{"formula": "Ba3RhTaO7", "sg": "I4mm, No. 107", "xc": "optB88-vdW", "remark": "doubtful", "density of electronic states g(E) within roughly 0.4 eV on either side of the Fermi level [states/eV per atom]": 0.176}
{"formula": "Cd3S2Se", "sg": "P2/m, No. 10", "xc": "PBE+SOC", "density of electronic states g(E) within roughly 0.4 eV on either side of the Fermi level [states/eV per atom]": 0.084}
{"formula": "Cr5Te8", "sg": "C2/m, No. 12", "case": "+2% biaxial strain in the (001) plane", "xc": "LDA", "remark": "doubtful", "density of electronic states g(E) within roughly 0.4 eV on either side of the Fermi level [states/eV per atom]": 0.492}
{"formula": "GeSi3C3Sn", "sg": "P3m1, No. 156", "case": "+2% biaxial strain in the (0001) plane", "xc": "LDA", "density of electronic states g(E) within roughly 0.4 eV on either side of the Fermi level [states/eV per atom]": 0.133}
{"formula": "WMo6C7", "sg": "P-6m2, No. 187", "xc": "PBE", "density of electronic states g(E) within roughly 0.4 eV on either side of the Fermi level [states/eV per atom]": 0.221}
{"formula": "Mg2Cu", "sg": "P6222", "case": "-2% uniaxial strain along [1-100]", "xc": "PBEsol", "density of electronic states g(E) within roughly 0.4 eV on either side of the Fermi level [states/eV per atom]": 0.331, "strain-induced change in total energy [meV atom⁻¹]": 1.790, "longitudinal stress in uniaxial tension (+) or compression (−) [GPa]": -1.472}
{"formula": "Nb7Co6", "sg": "R-3m", "case": "-2% biaxial strain in the (0001) plane", "xc": "PBEsol", "density of electronic states g(E) within roughly 0.4 eV on either side of the Fermi level [states/eV per atom]": 1.070, "strain-induced change in total energy [meV atom⁻¹]": 14.96, "average in-plane stress (σ_xx + σ_yy)/2 (tensile > 0) [GPa]": -8.661}
{"formula": "Mg5Co9P7", "sg": "P-6, No. 174", "xc": "revPBE", "density of electronic states g(E) within roughly 0.4 eV on either side of the Fermi level [states/eV per atom]": 0.637}